According to r2SCAN+rVV10, zinc blende Al0.67Sc0.33N with Ca on 8.33% of the cation sites and Hf on 8.33% of the cation sites (stress-free, one quasi-random Al24Sc16Hf4Ca4N48 cell) has an effective coordination number (ECN) of Hf of 3.9, an average length of bonds to Hf of 2.044 Å, an effective coordination number (ECN) of N of 3.7 and an average length of bonds to N of 1.985 Å.